Q: What does DFT (PBEsol) give for AlGaNP (space group P3m1, No. 156)?
A: The formation energy is -0.4 eV per atom.